First-principles data

compound & symmetry & case & functional & remark & result \\
\hline
CoSi2 & Fm-3m & randomly placed C atoms on Si sites, 2.9 per 100 lattice sites, or 4% of the Si sites & GGA-PBEsol & many defects may have changed form on relaxing & minimum interatomic distance r_min for C-C pairs 2.80 Å; shortest C–Co distance 1.86 Å; shortest C–Si distance 2.13 Å; minimum interatomic distance r_min for Co-Co pairs 2.52 Å; shortest Co–Si distance 2.21 Å; minimum interatomic distance r_min for Si-Si pairs 2.44 Å \\
cubic AlNi & #221 & C atoms randomly occupying interstitial sites, 2.8 for every 100 sites of the host lattice, starting from the site picked by a density functional theory search & GGA-PBEsol & the interstitials may not be on their most stable site; many interstitials left their starting site & minimum interatomic distance r_min for C-C pairs 2.71 Å; shortest C–Al distance 1.87 Å; shortest C–Ni distance 1.82 Å; minimum interatomic distance r_min for Al-Al pairs 2.54 Å; shortest Al–Ni distance 2.29 Å; minimum interatomic distance r_min for Ni-Ni pairs 2.52 Å \\
cubic TiC & #225 & C lattice sites left vacant at random, C-site fraction 12%, overall site fraction 5.8/100 & GGA-PBEsol & - & minimum interatomic distance r_min for C-C pairs 2.96 Å; shortest C–Ti distance 2.01 Å; minimum interatomic distance r_min for Ti-Ti pairs 2.87 Å \\
Cu₈₀C₂₀ with an amorphous structure & - & quenched from the melt & GGA-PBEsol & some light atoms bonded to each other; not fully relaxed; a learned potential made the glass & separation of the closest pair of C atoms 1.29 Å; shortest C–Cu distance 1.84 Å; separation of the closest pair of Cu atoms 2.30 Å \\
Mo₆₅C₃₅ with an amorphous structure & - & quenched from the melt & GGA-PBEsol & some light atoms bonded to each other; a learned potential made the glass & separation of the closest pair of C atoms 1.44 Å; shortest C–Mo distance 1.96 Å; separation of the closest pair of Mo atoms 2.47 Å \\
tetragonal WSi₂ & #139 & C randomly substituted for Si, Si-site fraction 18%, overall site fraction 12.2/100 & GGA-PBEsol & the lattice partly rebuilt itself on relaxing; a cell changed shape, which a film might not allow; some light atoms bonded to each other & minimum interatomic distance r_min for C-C pairs 1.39 Å; shortest C–W distance 2.06 Å; shortest C–Si distance 1.87 Å; minimum interatomic distance r_min for W-W pairs 2.90 Å; shortest W–Si distance 2.41 Å; minimum interatomic distance r_min for Si-Si pairs 2.30 Å \\
hexagonal Co & #194 & C atoms randomly occupying interstitial sites, 3.1 per 100 host sites, ferromagnetic initial configuration & GGA-PBEsol & - & minimum interatomic distance r_min for C-C pairs 2.57 Å; shortest C–Co distance 1.80 Å; minimum interatomic distance r_min for Co-Co pairs 2.32 Å \\
cubic NiSi₂ & #225 & C atoms randomly occupying interstitial sites, 2.9 defects per 100 lattice sites & GGA-PBEsol & many defects may have changed form on relaxing & minimum interatomic distance r_min for C-C pairs 2.90 Å; shortest C–Ni distance 1.88 Å; shortest C–Si distance 1.80 Å; minimum interatomic distance r_min for Ni-Ni pairs 2.69 Å; shortest Ni–Si distance 2.14 Å; minimum interatomic distance r_min for Si-Si pairs 2.41 Å \\
orthorhombic TiSi₂ & #70 & C randomly substituted for Si, Si-site fraction 18%, overall site fraction 11.9/100 & GGA-PBEsol & the lattice partly rebuilt itself on relaxing & minimum interatomic distance r_min for C-C pairs 2.75 Å; shortest C–Ti distance 2.01 Å; shortest C–Si distance 1.84 Å; minimum interatomic distance r_min for Ti-Ti pairs 2.53 Å; shortest Ti–Si distance 2.37 Å; minimum interatomic distance r_min for Si-Si pairs 2.32 Å \\
cubic TiN & #225 & C randomly substituted for N, N-site fraction 6%, overall site fraction 2.9/100 & GGA-PBEsol & - & minimum interatomic distance r_min for C-C pairs 2.98 Å; shortest C–N distance 2.98 Å; shortest C–Ti distance 2.09 Å; minimum interatomic distance r_min for N-N pairs 2.96 Å; shortest N–Ti distance 2.09 Å; minimum interatomic distance r_min for Ti-Ti pairs 2.95 Å \\
hexagonal WC & #187 & C lattice sites left vacant at random, C-site fraction 6%, overall site fraction 2.9/100 & GGA-PBEsol & - & minimum interatomic distance r_min for C-C pairs 2.82 Å; shortest C–W distance 2.16 Å; minimum interatomic distance r_min for W-W pairs 2.79 Å \\
Mo & Im-3m & randomly placed interstitial C atoms, 3.0 per 100 lattice sites & GGA-PBEsol & - & minimum interatomic distance r_min for C-C pairs 2.85 Å; shortest C–Mo distance 1.95 Å; minimum interatomic distance r_min for Mo-Mo pairs 2.44 Å \\